DFT results

[WC] Ag1 Al3 P2 Se2 [P-4m2, no. 115]: electron effective mass m* = 0.39 m₀